Computed values

According to DFT-PBEsol, the point defect Zn_Ag (site 1 of 2) in Ag3Sn (space group I4/mmm) (1 out of 24) has a substitution energy of 0.29 eV.
According to DFT-r2SCAN, CuGaS2 (copper gallium sulfide) (space group Fdd2) (remark: doubtful: two programs disagree under PBEsol) has a computed band gap of 1.26 eV. As measured, CuGaS2 (I-42d) has a band gap of 2.43 eV.